DFT results

1. antiperovskite Mn<sub>3</sub>SnN (Pm-3m, cubic), (100) slab: DFT (r2SCAN) surface energy 0.92 J/m2
2. cubic GdYAl<sub>4</sub> (F-43m, cubic), (110) slab: DFT (r2SCAN) surface energy 1.40 J/m2